Simulation summary

Within r²SCAN, CoNi3Ag2 (P2/m, #10) (in the unit cell of CoNi3Cu2) (remark: without LO-TO splitting) is found to have a highest zone-center phonon frequency of 361 cm-1.